DFT results

alpha-quartz SiO2 (P3221), C on O's site next to interstitial K, charge -1, atom: K with 8 O at 2.49 to 3.01 Å and 1 Si at 3.00 Å, part of the defect / HSE06 ΔSCF on r2SCAN geometries (remark: such values missed their lab check, which had only other elements) / K 2p BE shift referenced to the K_i defect with charge +1: -1.33 eV
bare Nb(110), reaction Ti(NMe2)4 → Ti(NMe2)3* + NMe2* (dissociative adsorption), 1.23 nm² cell / rev-vdW-DF2//r2SCAN+rVV10 (remark: not checked against measurements; its electronic state is in doubt) / adsorption energy before reaction, E(adsorbed) − E(separated): -2.56 eV / product energy referenced to the separated reactants: -2.15 eV
a-InGaO (In:Ga = 1:5), Ga atom (bonded to 5 O; to 4 O without the defect; 3.62 Å from the defect) at an O vacancy holding one H (charge +1; as H on metal; the missing O was bonded to 3 Ga; nearest metals Ga at 1.5 Å, Ga at 1.9 Å, Ga at 3.4 Å, Ga at 3.6 Å and Ga at 3.6 Å) / r²SCAN (remark: not checked against measurements; a learned potential made the glass; includes a lasting rearrangement of the glass; without the cell's charged background, about 0.2 eV higher per unit of positive charge; with the core hole its sign may differ) / ΔE$_B$(Ga 1s, initial state) with respect to the pristine-film Ga average: -0.11 eV / initial-state chemical shift of the Ga 1s XPS binding energy from the same atom's defect-free value: -0.09 eV
C on O's site with added H near the interface of amorphous Al2O3 on β-Ga2O3(-201), at a depth of 3.4 Å inside the β-Ga$_2$O$_3$, measured from interface 1 / HISS (remark: one site in one model; the passivant doesn't stay bonded at the defect; includes a wider rearrangement of the stack; an unsure charge correction; the same calculation in HSE06 missed its lab check) / E(+5/+3) − E$_V$(β-Ga$_2$O$_3$): 3.01 eV
intermediate 2 for H$_3$PO$_4$/H$_3$O⁺ cleavage of the Si–N bond of Si(NH$_2$)(OH)$_2$–N(SiH$_3$)$_2$, a cluster model of silicon nitride, in water, 3 further explicit waters, etchant at 1 mol/L, its parts already together, associative path; at this point: adduct / B3LYP-D4/C-PCM / length of the Si–N bond to the leaving group: 1.979 Å
Ti5Si3 (P63/mcm), Ga on Si's site, rich limits set by the pure elements or spontaneous vacancies, ignoring other compounds / PBEsol on r2SCAN geometries (remark: not checked against measurements) / heat of solution of bulk gallium at the Ti-rich limit: -1.28 eV / heat of solution of bulk gallium at the Si-rich limit: 0.96 eV
the aqueous oxidation of the Si-Si bond of SiHF2-SiH3 (a cluster model of silicon) by H2O2 with F⁻, 3 further explicit waters, etchant at 1 mol/L, its parts already together, multistep oxidation / PBE0-D3(BJ)/SMD//B3LYP-D4 (remark: this method missed its lab check) / free energy of activation ΔG$_{act}$ (25 °C, max. rise from reactants or any prior minimum, even off-path): 46.1 kJ mol⁻¹ / log10 of the reaction rate per bond in 1/s from the Eyring equation at 25 °C with the preassociated etchant complex at 1 M: 4.7
Sc-doped polar orthorhombic Hf$_{0.5}$Zr$_{0.5}$O$_2$ (Pca2₁) with Sc on 12.5% of cation sites and charge-compensating vacancies on 3.12% of O sites, ε = +2% (biaxial), (001) film, Hf$_{14}$Zr$_{14}$Sc$_4$O$_{62}$ SQS supercell, uniform P reversal, spacer and polar layers trading places / GGA-PBEsol (remark: not checked against measurements) / ΔE$_{sw}$ (switching barrier): 27.6 meV per formula unit / ΔE between final and initial polarization states, E$_{final}$ − E$_{initial}$, with dopants kept on their original sites: 19.0 meV per formula unit / P$_{sp}$ (half the switching charge along c): 37.8 μC/cm2
bare MgO(100) surface, ordered monolayer of the phosphonic acid C4H11O3P (R-PO(OH)2 → RPO3H* + H*, R = butyl, H* on a surface anion) / optB88-vdW on rev-vdW-DF2 geometries (remark: this kind of calculation missed its lab check; at one density or more, protons moved, so the layer isn't quite the equation's product; at one density or more, the molecules pull a cation off the surface, and may etch it) / grafting density σ with minimum energy per molecule (σ = 3.25, 3.79 or 4.55): 4.55 molecules/nm²
Al$_4$Sb$_3$As (P$\bar{4}$3m), Ca substituting for Al, alloy with an ordered atomic arrangement / DD-RSH-CAM (remark: not converged with the cell's size; spin-orbit coupling matters here, and is left out; this method missed its lab check) / acceptor ionization energy (0/-): 0.25 eV / (0/-) charge transition level below the CBM: 1.23 eV
adsorbate-free Ti (0001) facet, Mo atom (in C4MoO4; bonded to 4 C, and to 2 Ti of the surface) of reacted Mo(CO)6 (split into C4MoO4 (on Ti), C (on Ti), O (on Ti) and CO (on Ti)), 0.84 nm⁻² coverage / r2SCAN+rVV10 (remark: other products may be lower) / d$_{min}$(Mo–C): 1.98 Å / length of the longest molybdenum–carbon bond: 2.31 Å / minimum Mo–Ti bond distance to the substrate: 2.58 Å / maximum Mo–Ti bond distance to the substrate: 2.62 Å / vertical offset Δz from the highest non-H atom of the pre-adsorption surface: 2.1 Å
a-InGaO (In:Ga = 3:1), O atom (bonded to 3 In; 3.84 Å from the defect) at an O vacancy with one H 3.2 Å away (charge -1; as H on metal; the missing O was bonded to 4 In; the metals nearest to the vacant site are In at 1.8 Å, In at 1.8 Å, In at 2.4 Å, In at 3.8 Å and In at 3.8 Å) / r²SCAN (remark: not checked against measurements; a learned potential made the glass; metals trap two of the electrons, and in HSE06 such forms are almost never as stable as charge +1; without the cell's charged background, about 0.2 eV higher per unit of positive charge; with the core hole its sign may differ) / ΔE$_B$(O 1s, initial state) with respect to the pristine-film O average: -0.38 eV / initial-state chemical shift of the O 1s XPS binding energy from the same atom's defect-free value: -0.02 eV